We ran DFT (PBEsol) on tetragonal Pb$_3$SnHf$_2$O$_9$ (P4/mmm) and found that its ΔE$_f$ is -2.2 eV per atom.

When cubic Fe (Fm-3m) is calculated with DFT (PBE) (remark: doubtful), the DOS near E$_F$ (about ±0.2 eV) is 1.732 states/eV per atom, the average band velocity magnitude at E$_F$ is 3.553 10⁵ m/s, the G$_{VRH}$ is 174.9 GPa, the Hill Young's modulus E$_H$ is 435.1 GPa, the second-order elastic constant C$_{11}$ is 423.8 GPa and the second-order elastic constant C$_{12}$ is 213.1 GPa. In experiments on Fe (bcc, Im-3m), the shear modulus is 81 GPa. In experiments on Fe (α, bcc, Im-3m), the Young's modulus is 207 GPa (298 K).

We ran GW (G₀W₀@PBE) on tetragonal PbAl$_2$TiO$_6$ (I-42m) (remark: doubtful: the step to a band edge, which was taken from another method's bands, may not hold here) and found that its calculated lowest direct band-gap energy E$_{dir}$ is 2.747 eV.

When rhombohedral PtCu$_6$Al (R-3m) is calculated with DFT (LDA), the volume is 12 Å³/atom.

When a sheet of GeSb2STe3 is calculated with RPBE (remark: doubtful), the conduction band minimum below the vacuum level is 4.5 eV.

When orthorhombic In$_4$P$_3$Sb (Amm2) (uniaxial strain ε = +2.4% along [010]) is calculated with GFN1-xTB (tight binding), the volume is 28 Å³/atom.

We ran DFT (PBE) on tetragonal zircon BiVO$_4$ (I4$_1$/amd) (uniaxial strain ε = +2.4% along [110]) and found that its directionally averaged hole effective mass (harmonic mean) is 0.902 mₑ, its ΔE vs. the undeformed cell is 0.955 meV per atom and its applied uniaxial stress (σ > 0 for tension) is 0.948 GPa.

We ran DFT (PBEsol) on rhombohedral Hf$_7$CN$_6$ (R-3m) and found that its volume is 11 Å³/atom.

When monoclinic Mo$_4$SSe$_7$ (Pm) (uniaxial strain ε = +2% along [100]) is calculated with r²SCAN+D3(BJ), the a-axis lattice constant is 5.801 Å, the cell parameter along the b axis is 3.269 Å, the cell length c is 12.91 Å, the mass density is 6.572 g/cm³, the mean nearest-neighbour (NN) spacing is 2.496 Å and the minimum first-shell distance around Mo is 2.413 Å.

When GeBi2S2Te2 (R-3m) is calculated with DFT (LDA) (remark: doubtful: the gap is so narrow that the bands may be crossed or inverted), the calculated lowest direct band-gap energy E$_{dir}$ is 0.070 eV.

When FeBiBr (Pmn21) is calculated with DFT (r2SCAN), the DOS near E$_F$ (about ±0.2 eV) is 0.507 states/eV per atom, the electron spin polarization in an energy window around E$_F$ is -10.11 % and the maximum site-projected spin moment is 2.637 μB.

We ran DFT (r2SCAN) on hexagonal LiMg (P-6m2) and found that its DOS near E$_F$ (about ±0.2 eV) is 0.443 states/eV per atom and its average band velocity magnitude at E$_F$ is 8.892 10⁵ m/s.

We ran MACE-MPA-0+D3(BJ) (machine-learned potential) on Ba2YBiO6 (P4/mmm) (remark: without LO-TO splitting) and found that its top zone-centre optical mode is 655 cm⁻¹.

When tetragonal InNaO (P4/mmm) is calculated with DFT (PBE), the ΔE$_f$ is -0.9 eV per atom.

We ran DFT (r2SCAN) on monoclinic Cs$_2$Y$_2$S$_3$O (Pm) and found that its electron effective mass is 0.51 mₑ.

When tetragonal TaNbRu$_2$ (I4/mmm) is calculated with DFT (PBE), the ΔE$_f$ is -0.3 eV per atom.

When trigonal CdZnO$_2$ (P3m1) ((0001) biaxial strain, ε = -1%) is calculated with PBE+D3(BJ) (remark: doubtful: so small a gap may close between the k-points), the calculated band gap is 0.0 eV.

We ran DFT (PBEsol) on monoclinic Al$_2$NAs (Cm) and found that its DOS near E$_F$ (about ±0.4 eV) is 0.057 states/eV per atom.

We ran DFT (PBE) on monoclinic W$_3$MoSe$_5$Te$_3$ (Pm) (strained +3.6% in shear between [010] and [001]) (remark: doubtful) and found that its directionally averaged hole effective mass (harmonic mean) is 1.050 mₑ.

When cubic CuO$_2$ (Fd-3m) is calculated with DFT (LDA), the magnetic moment is 0.0 μ_B/atom.

We ran GFN1-xTB (tight binding) on a 2D form of WSSe (both in-plane lattice constants changed by -1%) and found that its lowest zone-center optical phonon frequency (negative if imaginary) is 214.6 cm⁻¹.

When rhombohedral TiCrC$_2$ (R-3m) (uniaxial strain ε = -3.6% along [0001]) is calculated with PET-OMat-S (machine-learned potential), the volume is 9 Å³/atom.

We ran PET-MAD-S 1.6 (machine-learned potential) on tetragonal SnSi$_7$ (I-42m) and found that its incompressibility is 79 GPa.

When trigonal In$_4$GaAlAs$_6$ (P3m1) is calculated with DFT (PBEsol), the incompressibility is 59 GPa.